ZnAs2F12 (space group P-1) (at 3 GPa) was studied in optB88-vdW (remark: doubtful), where its hole conductivity effective mass (directional harmonic mean) equals 4.325 m_e.